First-principles data

* Ru(10-10) with 1.1 Br per nm² on its terrace, etch step *Ru + *Br → RuBr(g) (the Ru is an adatom, and takes Br from the terrace), 0.92 nm² cell: RPBE//r2SCAN+rVV10 (remark: not checked against measurements; another form of the site takes a further ligand with no barrier; its electronic state is in doubt; r2SCAN+rVV10's magnetism here may be an artefact; the open-shell product is less sure) overall energy barrier, desorption included (largest energy rise from any state to any later state) 5.40 eV
* inward diffusion of O at the N-terminated ε-TaN(10-11) surface, the most weakly bound atom of an adsorbed layer of 9.5 O atoms/nm² (8 per cell), with the others left on the surface, from its most stable site up to 2.15 Å deep to that 2.15 to 4.3 Å deep: RPBE on rescaled rev-vdW-DF2 geometries (remark: not checked against measurements; the layer reconstructs the surface, and other reconstructions may be lower; a whole plane shifted sideways, so it may depend on the slab's size; the saddle leads to a state with a displaced host atom) overall energy barrier without zero-point correction 2.21 eV
* aminated monoclinic HfO2(001), with 3.8 bridging NH2 and 3.8 bridging OH per nm², reaction N-H* + HfCl4 → N-HfCl3* + HCl (first ligand exchange), surface supercell of 1.06 nm²: rev-vdW-DF2//r2SCAN+rVV10 (remark: r2SCAN+rVV10 missed its lab check on barriers; other bonds change too; the path ends above the lowest product, and the step's own rise may be far lower) overall activation energy, largest rise from any state to a later one, with desorption included 1.98 eV
* inward diffusion of S at the stepped Mo(321) surface, 1.8 S atoms/nm², from its most stable site on the surface to that 2.15 to 4.3 Å deep: BEEF-vdW on rescaled rev-vdW-DF2 geometries (remark: not checked against measurements; the saddle leads to a state with a displaced host atom) overall energy barrier without zero-point correction 6.72 eV
* hydroxylated α-Al2O3(0001), with 15.3 bridging OH per nm², reaction O-H* + Ni(iPr-amd)2 → O-Ni(iPr-amd)* + HiPr-amd (first ligand exchange; iPr-amd = N,N'-diisopropylacetamidinato), 1.37 nm² cell: r2SCAN+rVV10 (remark: this method missed its lab check on barriers; a higher saddle may lie on the way; a spin crossing wasn't calculated; the path ends above the lowest product, and the step's own rise may be far lower) overall activation energy, largest rise from any state to a later one, with desorption included 1.33 eV
* β-Si3N4(0001) with 6.0 NH2 and 6.0 NH per nm², reaction N-H* + [Cu(iPr-amd)]2 → N-Cu2(iPr-amd)* + HiPr-amd (first ligand exchange; iPr-amd = N,N'-diisopropylacetamidinato), 1.50 nm² cell: rev-vdW-DF2//r2SCAN+rVV10 (remark: r2SCAN+rVV10 missed its lab check on barriers) overall activation energy (maximum energy increase from any state to any later state, including desorption) 1.65 eV
* out-diffusion of sulfur at the stepped (211) surface of iridium, 1.4 at./nm² of S, subsurface-to-surface migration between the most stable sites, starting depth up to 2.15 Å: rev-vdW-DF2 (remark: not checked against measurements; a host atom moved far off its site; the saddle leads to a state with a displaced host atom) overall energy barrier without zero-point correction 0.12 eV, barrier zero-point correction ΔZPE -0.03 eV, rate prefactor ν at 300 °C 9.1e+12 s⁻¹
* outward H diffusion at Cu(100), weakest-bound H_ads of 9 per cell (15.4 atoms nm⁻²), starting 2.15–4.3 Å below the surface and ending in the first 2.15 Å below it, both at minimum-energy sites, coadsorbates staying on the surface: r2SCAN+rVV10 on rescaled rev-vdW-DF2 geometries (remark: not checked against measurements; metastable, as a structure with another adatom moved lies lower; the saddle leads to a state with another adatom moved) overall energy barrier without zero-point correction 0.29 eV
* Ge(110):H with one H per top Ge, etch step (*Ge)GeH3 + H(g) → *Ge• + GeH4(g) (H• breaking the last Ge-Ge back bond; once the site has reacted with 2 H2), cell area 1.36 nm²: RPBE//r2SCAN+rVV10 (remark: r2SCAN+rVV10 missed its lab check on barriers; no saddle was found; semilocal DFT tends to lower or remove radicals' barriers) overall energy barrier, desorption included (largest energy rise from any state to any later state) 0.00 eV
* inward migration of hydrogen at the Si/Ti-terminated (0001) surface of Ti5Si3, hydrogen at 2.1 atoms per nm², moving from its lowest energy minimum at depths up to 2.15 Å to its lowest at depths of 2.15 to 4.3 Å: RPBE on rescaled rev-vdW-DF2 geometries (remark: not checked against measurements) overall energy barrier without zero-point correction 0.33 eV
* α-AlF3(01-12) with an added AlF3 monomer, ligand transfer F* + BBr3 → Br* + BFBr2, which hands Br to the added Al atom (originally bonded to 5 F), cell area 1.92 nm²: rev-vdW-DF2//r2SCAN+rVV10 (remark: r2SCAN+rVV10 missed its lab check on barriers; a more strongly bound state lies off this path; the barrier may be largely the molecule's release from another site) overall energy barrier, desorption included (largest energy rise from any state to any later state) 0.84 eV
* outward N diffusion at RuAl(110) (Al/Ru termination), 1.3 N atoms/nm², from the lowest-energy site at a depth of 2.15–4.3 Å to the lowest-energy site within 2.15 Å below the surface: rev-vdW-DF2 (remark: not checked against measurements) overall energy barrier without zero-point correction 1.36 eV, barrier zero-point correction ΔZPE -0.04 eV, rate prefactor ν at 300 °C 1.1e+13 s⁻¹
* (0001) surface of LaF3, ligand transfer F* + MoO2Cl2 → Cl* + MoO2FCl, which hands Cl to a top La atom (originally bonded to 9 F), cell area 1.33 nm²: ωB97M-V//r2SCAN+rVV10 (remark: r2SCAN+rVV10 missed its lab check on barriers; a higher saddle may lie on the way; a lower path may exist; a more strongly bound state lies off this path; other bonds change too) overall energy barrier, desorption included (largest energy rise from any state to any later state) 1.31 eV
* inward S transport at the C54-TiSi2(131) surface terminated by both Si and Ti, axes a < b < c, 1.4 S atoms/nm², from its most stable site on the surface to that 2.15 to 4.3 Å deep: RPBE on rescaled rev-vdW-DF2 geometries (remark: not checked against measurements; the saddle leads to a state with a displaced host atom) overall energy barrier without zero-point correction 5.23 eV
* outward N diffusion at CoSi(100) (Co/Si termination), 1.3 N atoms/nm², from the lowest-energy site at a depth of 2.15–4.3 Å to the lowest-energy site within 2.15 Å below the surface: RPBE on rescaled rev-vdW-DF2 geometries (remark: not checked against measurements; a lower route may have been missed) overall energy barrier without zero-point correction 0.96 eV
* penetration of atomic nitrogen into the aluminum-terminated (100) surface of NiAl, 1.5 N atoms per nm², from the lowest-energy adsorption site to the lowest-energy subsurface site at depth ≤ 2.15 Å: rev-vdW-DF2 (remark: not checked against measurements) overall energy barrier without zero-point correction 2.18 eV, barrier zero-point correction ΔZPE -0.01 eV, rate prefactor ν at 300 °C 5.6e+12 s⁻¹
* subsurface F migration toward the Si-terminated (112) surface of tetragonal-phase WSi2, weakest-bound F_ads of 4 per cell (4.8 atoms nm⁻²), starting 2.15–4.3 Å below the surface and ending in the first 2.15 Å below it, both at minimum-energy sites, coadsorbates staying on the surface: r2SCAN+rVV10 on rescaled rev-vdW-DF2 geometries (remark: not checked against measurements; metastable, as a structure with a displaced host atom lies lower) overall energy barrier without zero-point correction 1.00 eV
* α-cristobalite SiO2(101) surface with 4.9 single silanol groups/nm², reaction O-GeI3* + H → O-GeI2* + HI (ligand's removal by a hydrogen atom; following O-H* + GeI4 → O-GeI3* + HI; the grafted Ge is bonded to one O of the surface), simulation cell of area 1.63 nm²: HSE06-D3(BJ)//r2SCAN+rVV10 with a CCSD(T) cluster correction (remark: not checked against measurements; no saddle was found) overall activation energy (maximum energy increase from any state to any later state, including desorption) 0.41 eV
* inward migration of chlorine at the Al/Sc-terminated (111) surface of Al3Sc, 1.1 Cl nm⁻², incorporation from the most stable surface site into the most stable subsurface site (2.15–4.3 Å deep): BEEF-vdW on rescaled rev-vdW-DF2 geometries (remark: not checked against measurements; the saddle leads to a state with a displaced host atom) overall energy barrier without zero-point correction 5.42 eV
* diffusion of subsurface C toward the Al-terminated Al3Ti(110) surface, 1.4 C atoms/nm², from the lowest-energy site at a depth of 2.15–5 Å to the lowest-energy site within 2.15 Å below the surface: BEEF-vdW on rescaled rev-vdW-DF2 geometries (remark: not checked against measurements; a whole plane shifted sideways, so it may depend on the slab's size) overall energy barrier without zero-point correction 1.80 eV
* outward C diffusion at TiSi(210) (Si/Ti termination), axes b < c < a, 1.0 C atoms/nm², from its most stable site 2.15 to 4.3 Å deep to that up to 2.15 Å deep: rev-vdW-DF2 (remark: not checked against measurements) overall energy barrier without zero-point correction 1.44 eV, barrier zero-point correction ΔZPE -0.02 eV, rate prefactor ν at 300 °C 7.4e+12 s⁻¹
* hydroxylated monoclinic ZrO2(-111) with 2.3 terminal OH, 2.3 bridging OH and 2.3 H2O per nm², reaction O-H* + ZrCp(NMe2)3 → O-Zr(C5H5)(NMe2)2* + HNMe2 (first ligand exchange), surface supercell of 1.33 nm²: RPBE//r2SCAN+rVV10 (remark: r2SCAN+rVV10 missed its lab check on barriers; a lower path may exist; includes a rearrangement after desorption) overall activation energy, largest rise from any state to a later one, with desorption included 1.01 eV
* penetration of atomic phosphorus into the silicon-terminated (10-12) surface of NbSi2, 1.0 P atoms per nm², from the lowest-energy adsorption site to the lowest-energy subsurface site at depth ≤ 2.15 Å: RPBE on rescaled rev-vdW-DF2 geometries (remark: not checked against measurements; the saddle leads to a state with a displaced host atom) overall energy barrier without zero-point correction 3.66 eV
* O diffusion toward the bulk at the W(110) surface, 5.3 O/nm² (3/cell), weakest-bound adatom, surface → subsurface (≤ 2.15 Å deep), most stable site of each, rest on the surface: BEEF-vdW on rescaled rev-vdW-DF2 geometries (remark: not checked against measurements; the saddle leads to a state with another adatom moved) overall energy barrier without zero-point correction 4.26 eV